hexagonal ordered Ge₀.₅Si₀.₅O₂ (P6̄m2, No. 187) by GGA-PBE => electron effective mass 0.53 m₀